{"compound": "diamond cubic Si", "space_group": "Fd-3m", "system": "In on Si's site next to interstitial Fe, charge 0, spin 3/2, about C2v symmetry, nucleus: Si with 4 Si at 2.34 to 2.41 Å and 1 Fe at 2.78 Å, 2.78 Å from the atom with the most spin, mean of 4 alike", "method": "DFT-HSE06", "remark": "the isotropic part lacks core polarization", "isotropic part of the ²⁹Si hyperfine tensor [MHz]": -5.21, "²⁹Si anisotropic HFCC A_aniso (A∥ = A_iso + 2A_aniso) [MHz]": 0.46}